Computed values

NpOCl₄ (space group I4/m), Np-237 Mossbauer data
functional: r2SCAN+rVV10
Np isomer shift δ (vs. NpAl₂): -50 mm/s